Relaxed structures from a DFT study of the In vacancy at the P core of the 30° Shockley partial in InP (F-43m)

They can include metastable forms and reference structures, such as a clean host or a free molecule. Learned potentials proposed many of the starting structures, and made any amorphous part.

The defect in the dipole's cell (In287P288, net moment 1 μB), relaxed in r2SCAN:
575
Lattice="22.3452 -20.4671 0.9988 21.172 20.4671 -0.9253 0 0 16.707" pbc="T T T"
P 13.006 9.762 -0.416
In 27.559 7.259 -0.25
In 15.431 10.61 -0.284
In 29.923 10.741 -0.313
P 15.465 13.177 -0.258
P 17.897 6.394 -0.241
P 25.157 6.388 -0.195
In 20.316 7.231 -0.197
P 20.287 9.785 -0.21
P 27.535 9.815 -0.243
In 22.703 10.633 -0.197
P 22.707 13.189 -0.156
In 17.89 14.029 -0.175
In 25.119 14.048 -0.17
P 17.967 16.59 -0.082
P 25.208 16.602 -0.096
In 20.398 17.453 -0.054
In 13.642 -2.965 0.171
In 28.004 -2.988 0.225
P 32.974 -3.753 0.366
P 11.186 -3.549 0.418
In 32.949 -6.344 0.477
P 8.698 -7.179 0.69
In 11.05 -6.208 0.669
In 35.416 -2.965 0.834
In 6.507 -3.107 0.917
P 6.549 -0.497 0.935
In 4.165 0.417 1.012
P 10.173 -1.607 1.094
P 42.963 -0.452 1.103
In 40.576 0.423 1.162
P 4.424 2.972 1.249
P 35.655 -0.416 1.259
In 6.868 3.81 1.287
P 6.927 6.367 1.415
In 35.958 3.93 1.505
P 35.968 6.473 1.55
In 9.371 7.168 1.595
P 11.803 2.679 1.68
P 33.546 3.162 1.714
P 14.205 6.282 1.744
In 31.143 7.332 1.706
P 31.129 9.873 1.745
In 11.795 10.644 1.652
In 14.216 3.69 1.813
P 28.766 6.409 1.832
In 16.629 7.173 1.838
P 16.635 9.743 1.814
P 19.186 2.97 1.934
In 28.816 3.854 1.884
P 21.526 6.373 1.896
In 23.936 7.227 1.892
P 23.907 9.78 1.887
In 19.057 10.606 1.876
In 26.315 10.648 1.853
P 19.081 13.17 1.917
P 26.303 13.192 1.904
In 21.5 14.028 1.939
P 31.313 -0.451 2.046
In 12.082 0.048 1.983
P 26.43 2.973 1.954
In 21.596 3.819 1.957
P 21.57 16.589 2.03
In 23.998 17.436 2.003
P 16.957 -0.429 2.149
P 24.188 -0.445 2.097
In 19.352 0.419 2.112
In 26.581 0.42 2.067
In 33.548 0.683 2.15
In 21.948 -16.626 2.247
P 21.938 -3.84 2.238
P 19.537 -17.485 2.29
P 22.009 -14.068 2.329
In 24.427 -13.22 2.335
P 19.584 -7.235 2.336
In 21.996 -6.395 2.321
P 29.245 -3.844 2.348
In 17.074 -2.986 2.265
In 24.348 -2.997 2.254
In 17.208 -13.175 2.389
P 24.449 -10.66 2.361
P 17.203 -10.627 2.416
In 19.612 -9.788 2.362
In 26.87 -9.819 2.405
P 26.863 -7.257 2.371
In 14.737 -6.352 2.42
In 29.284 -6.41 2.449
P 14.673 -3.806 2.359
In 31.668 -2.983 2.405
P 31.729 -10.717 2.549
In 12.349 -9.708 2.559
P 12.324 -7.151 2.643
P 34.163 -7.241 2.591
In 36.597 -6.422 2.818
In 7.493 -6.279 2.805
P 36.66 -3.854 2.907
P 7.867 -3.796 2.88
In 39.109 -3.022 3.011
P 2.993 -0.46 3.102
In 7.406 0.497 3.079
P 39.367 -0.466 3.231
In 0.604 0.42 3.154
In 37.002 0.413 3.319
P 8.114 2.915 3.396
P 37.111 2.982 3.558
In 10.627 3.64 3.719
P 10.579 6.239 3.701
In 34.768 7.316 3.652
In 32.346 4.02 3.805
P 32.343 6.538 3.796
In 12.992 7.166 3.809
P 12.999 9.748 3.758
In 29.917 10.694 3.849
P 15.501 2.929 3.937
P 17.872 6.348 3.935
In 27.55 7.249 3.923
P 27.523 9.796 3.929
In 15.422 10.611 3.89
P 15.449 13.18 3.92
P 30.02 2.988 3.968
In 17.927 3.788 4
In 25.213 3.824 4.034
P 25.15 6.377 3.978
In 20.292 7.203 3.977
P 20.273 9.76 3.965
In 22.688 10.616 3.976
P 22.688 13.171 4.023
In 17.876 14.026 4.005
In 25.097 14.031 3.995
In 30.1 0.424 4.129
P 22.816 2.964 4.053
P 17.941 16.589 4.107
P 25.153 16.585 4.089
In 20.369 17.451 4.124
P 27.737 -0.46 4.194
P 20.591 -0.445 4.183
In 15.59 0.376 4.172
In 22.98 0.414 4.175
P 23.135 -17.487 4.335
In 25.558 -16.631 4.34
P 18.318 -3.844 4.337
In 20.717 -2.998 4.317
P 13.163 -0.508 4.274
In 18.341 -16.617 4.389
P 25.629 -14.072 4.427
In 20.802 -13.208 4.421
P 20.815 -10.65 4.449
In 23.23 -9.807 4.444
P 23.212 -7.25 4.416
In 18.367 -6.395 4.425
In 25.63 -6.412 4.448
P 25.574 -3.854 4.361
P 10.86 -3.695 4.437
In 13.301 -3.081 4.446
In 27.99 -3.007 4.411
P 18.391 -14.059 4.465
In 28.054 -13.229 4.491
P 28.09 -10.665 4.506
In 15.992 -9.778 4.51
P 15.963 -7.233 4.488
P 32.987 -3.761 4.548
P 13.583 -10.61 4.6
In 30.52 -9.825 4.615
P 30.531 -7.247 4.558
In 32.952 -6.353 4.655
In 11.078 -6.204 4.724
P 8.731 -7.246 4.816
In 6.437 -3.155 4.842
In 35.446 -3 4.999
P 6.585 -0.545 5.184
In 4.191 0.405 5.21
P 42.883 -0.452 5.287
In 33.552 0.675 5.301
P 35.79 -0.464 5.41
In 40.498 0.427 5.362
P 4.426 2.964 5.424
In 6.866 3.806 5.493
P 6.926 6.366 5.581
In 35.965 3.923 5.662
P 35.968 6.465 5.727
In 9.37 7.164 5.762
In 11.794 10.643 5.826
P 11.84 2.852 5.91
P 33.56 3.136 5.851
P 14.224 6.334 5.926
In 31.132 7.311 5.91
P 31.123 9.843 5.921
In 14.27 3.765 6.006
In 28.798 3.846 6.043
P 28.753 6.397 6.006
In 16.649 7.196 6.012
P 16.641 9.76 5.987
In 26.305 10.624 6.023
P 19.181 2.96 6.101
P 26.414 2.964 6.128
In 21.592 3.809 6.13
P 21.52 6.364 6.069
In 23.931 7.215 6.065
P 23.897 9.768 6.061
In 19.063 10.61 6.051
P 19.079 13.171 6.091
P 26.294 13.171 6.072
In 21.495 14.028 6.115
P 16.949 -0.454 6.216
P 31.435 -0.409 6.193
In 19.343 0.408 6.231
P 21.55 16.588 6.204
In 23.965 17.449 6.178
P 24.158 -0.455 6.286
In 26.54 0.413 6.271
In 21.927 -16.62 6.426
P 21.933 -3.848 6.418
In 17.079 -3.005 6.405
In 24.341 -3.006 6.433
P 19.512 -17.482 6.473
P 21.998 -14.063 6.507
In 24.415 -13.211 6.513
P 24.445 -10.653 6.537
In 19.608 -9.794 6.541
P 26.866 -7.25 6.549
P 19.582 -7.242 6.516
In 21.993 -6.403 6.5
P 14.699 -3.876 6.46
P 29.26 -3.832 6.524
In 12.066 0.34 6.474
In 17.206 -13.18 6.565
P 17.198 -10.631 6.593
In 26.868 -9.813 6.586
In 14.74 -6.417 6.587
In 29.29 -6.401 6.627
In 31.683 -2.949 6.577
P 31.73 -10.721 6.718
In 12.365 -9.805 6.7
P 12.344 -7.273 6.69
P 34.16 -7.243 6.771
In 9.982 -3.17 6.756
In 7.53 -6.443 6.917
In 36.59 -6.413 7.004
P 7.54 -3.904 7.005
P 36.639 -3.844 7.112
In 39.082 -2.999 7.197
P 2.944 -0.452 7.257
In 0.568 0.43 7.301
In 7.676 0.431 7.296
P 39.273 -0.437 7.437
In 36.885 0.477 7.574
P 8.089 2.953 7.591
P 9.918 -0.685 7.695
P 37.081 3.029 7.757
In 34.761 7.289 7.842
In 10.568 3.722 7.924
P 10.576 6.303 7.89
P 13.004 9.773 7.937
In 32.348 3.913 7.971
P 32.352 6.459 7.965
In 12.998 7.197 7.993
In 29.907 10.648 8.023
P 15.558 2.957 8.114
P 29.992 2.998 8.134
P 17.894 6.375 8.111
In 27.543 7.224 8.105
P 20.281 9.773 8.143
P 27.511 9.774 8.105
In 15.431 10.62 8.067
P 15.457 13.186 8.095
In 30.166 0.457 8.245
P 22.812 2.959 8.231
In 17.968 3.821 8.177
In 25.214 3.815 8.217
P 25.141 6.368 8.157
In 20.312 7.217 8.154
In 22.695 10.621 8.153
P 22.693 13.176 8.197
In 17.882 14.034 8.179
In 25.104 14.025 8.165
P 27.786 -0.448 8.342
In 15.852 0.417 8.329
P 17.948 16.596 8.273
P 25.125 16.58 8.254
In 20.373 17.46 8.305
P 13.518 -0.51 8.4
P 20.542 -0.443 8.352
In 22.942 0.406 8.357
P 23.126 -17.481 8.505
In 25.551 -16.622 8.508
P 25.581 -3.851 8.535
P 18.305 -3.844 8.504
In 20.706 -2.995 8.49
In 18.325 -16.611 8.575
P 18.382 -14.054 8.649
P 25.627 -14.065 8.598
In 20.795 -13.207 8.604
P 20.812 -10.65 8.629
In 23.228 -9.807 8.625
P 23.213 -7.25 8.595
In 18.364 -6.397 8.603
In 25.632 -6.409 8.625
In 13.545 -3.069 8.574
In 27.996 -2.995 8.583
In 28.058 -13.235 8.667
P 28.091 -10.669 8.682
In 15.984 -9.799 8.693
P 15.961 -7.25 8.673
P 30.53 -7.249 8.734
P 32.977 -3.756 8.726
P 13.573 -10.633 8.792
In 30.521 -9.827 8.788
In 11.18 -6.572 8.837
In 32.948 -6.343 8.831
P 11.22 -4.065 8.764
P 8.737 -7.286 8.99
In 6.351 -3.033 9.083
In 35.416 -2.932 9.195
P 6.383 -0.466 9.279
In 4.058 0.459 9.38
P 42.92 -0.445 9.471
In 40.531 0.426 9.515
P 35.612 -0.392 9.615
P 4.406 2.996 9.603
In 6.863 3.818 9.67
P 6.923 6.377 9.771
P 9.976 -0.648 9.94
In 35.92 3.922 9.881
P 35.954 6.473 9.935
P 11.901 2.906 10.043
In 9.363 7.189 9.954
In 11.795 10.658 10.006
P 33.521 3.138 10.053
P 14.248 6.371 10.098
In 31.142 7.293 10.064
P 31.131 9.832 10.095
In 14.311 3.811 10.169
P 21.529 6.372 10.25
P 28.761 6.386 10.187
In 16.671 7.22 10.189
In 23.939 7.222 10.248
P 16.653 9.78 10.165
P 23.905 9.776 10.239
In 19.074 10.627 10.229
In 26.314 10.628 10.2
P 26.308 13.18 10.24
P 19.194 2.969 10.286
P 26.429 2.963 10.309
In 21.604 3.818 10.312
In 28.821 3.831 10.252
P 19.088 13.187 10.269
In 21.506 14.039 10.293
P 31.275 -0.457 10.352
P 24.183 -0.45 10.445
In 12.259 0.384 10.404
In 19.367 0.419 10.449
In 26.578 0.411 10.424
P 21.56 16.598 10.385
In 23.975 17.461 10.362
P 16.975 -0.44 10.471
P 19.514 -17.483 10.646
In 21.926 -16.621 10.603
P 21.938 -3.845 10.584
In 17.122 -2.993 10.597
In 24.347 -3.002 10.605
P 21.999 -14.064 10.685
In 24.418 -13.217 10.692
P 24.443 -10.658 10.716
In 19.604 -9.794 10.721
P 26.857 -7.259 10.726
P 19.579 -7.241 10.695
In 21.992 -6.4 10.677
P 14.738 -3.867 10.68
P 29.236 -3.852 10.703
In 9.948 -3.124 10.715
In 31.651 -2.964 10.749
In 33.514 0.67 10.682
In 17.195 -13.184 10.752
P 17.193 -10.634 10.78
In 26.866 -9.819 10.762
In 14.763 -6.418 10.774
In 29.28 -6.414 10.803
P 31.729 -10.7 10.902
In 12.381 -9.832 10.919
P 34.162 -7.23 10.948
P 12.375 -7.296 10.951
In 7.54 -6.435 11.082
P 7.555 -3.885 11.139
In 36.595 -6.407 11.173
In 7.837 0.401 11.185
P 36.656 -3.843 11.265
In 39.105 -3.011 11.373
P 2.963 -0.445 11.481
In 0.577 0.43 11.521
P 39.362 -0.46 11.598
In 36.979 0.387 11.691
P 8.15 2.912 11.73
P 37.094 2.971 11.922
In 34.759 7.337 12.047
In 10.614 3.71 12.079
P 10.591 6.296 12.06
P 13.008 9.779 12.113
In 32.378 4.01 12.171
P 32.342 6.537 12.165
In 13.006 7.203 12.169
In 15.433 10.63 12.244
In 29.924 10.666 12.196
P 15.546 2.966 12.29
P 30.041 2.975 12.326
P 17.896 6.374 12.289
P 25.157 6.379 12.334
In 20.314 7.223 12.332
In 27.559 7.244 12.279
P 20.29 9.78 12.318
P 27.524 9.795 12.282
In 22.705 10.633 12.331
P 15.457 13.196 12.272
In 25.131 14.046 12.343
P 22.826 2.969 12.41
In 17.967 3.817 12.359
In 25.225 3.824 12.392
P 22.716 13.192 12.37
In 17.884 14.038 12.361
P 25.188 16.607 12.418
P 20.608 -0.439 12.528
In 15.714 0.418 12.523
In 22.997 0.418 12.53
In 30.125 0.397 12.477
P 17.952 16.598 12.464
In 20.381 17.457 12.491
P 13.298 -0.455 12.593
P 27.743 -0.457 12.55
P 23.125 -17.479 12.685
In 18.317 -16.622 12.749
In 25.549 -16.62 12.695
P 25.569 -3.853 12.717
P 18.342 -3.842 12.685
In 13.521 -3.001 12.739
In 20.739 -2.992 12.668
P 18.386 -14.061 12.826
P 25.628 -14.063 12.783
In 20.797 -13.209 12.781
P 20.812 -10.651 12.807
In 23.227 -9.807 12.802
P 23.21 -7.249 12.773
In 18.371 -6.394 12.788
In 25.629 -6.411 12.803
P 11.125 -3.85 12.84
In 27.985 -3.003 12.765
In 28.057 -13.224 12.852
P 28.093 -10.66 12.862
In 15.988 -9.787 12.879
P 15.964 -7.241 12.868
P 30.534 -7.239 12.912
P 32.99 -3.74 12.895
P 13.567 -10.579 13.036
In 30.522 -9.817 12.973
In 11.137 -6.409 13.01
In 32.952 -6.33 13.008
P 8.735 -7.255 13.164
In 6.431 -3.003 13.279
In 35.455 -2.979 13.364
P 6.748 -0.441 13.394
In 4.31 0.417 13.503
In 33.591 0.663 13.495
P 42.898 -0.449 13.666
In 40.509 0.425 13.726
P 35.832 -0.472 13.819
P 4.448 2.974 13.762
In 6.893 3.791 13.809
P 6.938 6.358 13.931
In 35.953 3.926 14.024
P 35.974 6.472 14.101
In 9.373 7.175 14.127
P 11.868 2.877 14.24
P 33.571 3.113 14.223
In 11.796 10.652 14.184
In 14.289 3.792 14.35
P 14.239 6.357 14.277
In 31.146 7.345 14.272
P 16.653 9.776 14.339
P 31.126 9.891 14.296
In 28.824 3.852 14.392
P 21.533 6.38 14.427
P 28.77 6.411 14.365
In 16.663 7.214 14.362
In 23.943 7.228 14.421
P 23.908 9.781 14.417
In 19.075 10.625 14.404
In 26.316 10.635 14.382
P 19.099 13.185 14.442
P 26.302 13.184 14.427
P 19.2 2.979 14.465
P 26.435 2.975 14.487
In 21.609 3.826 14.488
In 21.518 14.042 14.467
In 24.029 17.458 14.542
P 17.009 -0.429 14.583
P 24.176 -0.444 14.648
P 31.481 -0.384 14.554
In 19.394 0.429 14.589
In 26.566 0.421 14.632
P 21.599 16.601 14.556
P 19.516 -17.483 14.823
In 21.93 -16.622 14.783
P 14.762 -3.854 14.796
P 21.935 -3.838 14.781
In 17.143 -2.979 14.759
In 24.345 -2.996 14.791
In 12.199 0.37 14.758
P 22.003 -14.064 14.862
In 17.21 -13.173 14.926
In 24.419 -13.211 14.871
P 24.449 -10.652 14.893
In 19.611 -9.788 14.9
In 26.871 -9.81 14.941
P 19.585 -7.234 14.879
P 26.869 -7.247 14.903
In 21.996 -6.394 14.857
P 29.264 -3.827 14.875
In 9.928 -3.164 14.939
In 31.681 -2.916 14.918
P 17.201 -10.624 14.961
In 14.734 -6.395 14.952
In 29.292 -6.394 14.979
P 31.732 -10.71 15.078
In 12.339 -9.665 15.125
P 34.162 -7.234 15.123
P 12.279 -7.078 15.196
In 7.531 -6.43 15.275
In 36.596 -6.418 15.361
P 7.541 -3.892 15.362
P 36.651 -3.854 15.466
In 39.093 -3.002 15.556
P 3.052 -0.442 15.575
In 7.803 0.415 15.614
P 10.066 -0.737 15.747
In 0.647 0.422 15.653
P 39.313 -0.446 15.812
In 36.935 0.471 15.921
P 8.108 2.947 15.922
P 37.103 3.022 16.103
P 10.583 6.275 16.242
In 34.756 7.338 16.192
In 10.582 3.684 16.28
In 32.368 3.927 16.307
P 32.359 6.478 16.329
In 12.996 7.183 16.35
P 15.566 2.991 16.466
P 30.013 3.011 16.496
In 17.976 3.847 16.536
In 30.21 0.468 16.593
P 22.822 2.971 16.588
In 25.224 3.833 16.567
P 13.609 -0.43 16.722
P 20.552 -0.431 16.724
P 27.822 -0.436 16.712
In 22.952 0.417 16.717
In 15.927 0.471 16.695
P 23.148 -17.485 16.853
In 18.342 -16.611 16.929
In 25.574 -16.635 16.856
P 23.221 -7.244 16.949
P 18.3 -3.826 16.884
P 25.587 -3.842 16.892
In 20.706 -2.984 16.855
P 18.396 -14.054 17.001
P 25.638 -14.075 16.951
In 20.806 -13.205 16.958
In 28.067 -13.242 17.013
P 28.095 -10.674 17.035
P 20.822 -10.648 16.982
In 23.235 -9.802 16.978
P 15.952 -7.219 17.039
In 18.361 -6.381 16.959
In 25.638 -6.401 16.978
In 15.984 -9.769 17.053
In 30.522 -9.826 17.147
P 30.531 -7.247 17.088
P 13.563 -10.571 17.167
